Calculated properties

SiPh(OMe)3 adsorbed on W(110), with half a layer of O in threefold hollows (2×1), molecularly adsorbed at 0.59 per nm² by r²SCAN+rVV10 => shortest O-W bond length between adsorbate and surface 2.43 Å, largest Δd(Si-O) on adsorption 0.042 Å, largest Δd(C-O) on adsorption 0.035 Å